GeS (germanium(II) sulfide), neutral Ge-site vacancy in a sheet, 32-atom supercell by DFT (r2SCAN) (remark: doubtful) => work function 6.2 eV
Sr4Mg3Ag, (110) film, about 11 Å thick (on the ordered crystal's own axes), with Eu for the outermost Sr by DFT (r2SCAN) => work function 2.8 eV
(10-10)-oriented rhombohedral Cu1 Pt3 surface in R-3m, no. 166, 3.9-Å-thick slab by N12 => work function 5.2 eV
(0001)-oriented heazlewoodite-type nickel subselenide surface, 9.5-Å-thick slab by DFT (PBEsol) => work function 5.2 eV